DFT results

As1 Ba1 Ca1 Lu1 O6 in P42/mmc was studied in PBE (remark: doubtful), where its directionally averaged hole effective mass (harmonic mean) equals 1.297 mₑ. Zr3TiN4 in R-3m was studied in PBE, where its computed band-gap energy equals 0.0 eV.